rhombohedral YOF [R3̄m, no. 166], oxygen-site hydrogen by HSE06 hybrid DFT (remark: this charge state isn't settled) => d_min(H–Y), q = -2 2.22 angstrom, distance of the H atom from the lattice site, charge -2 1.80 angstrom, d_min(H–Y), q = -3 2.21 angstrom, distance of the H atom from the lattice site, charge -3 1.79 angstrom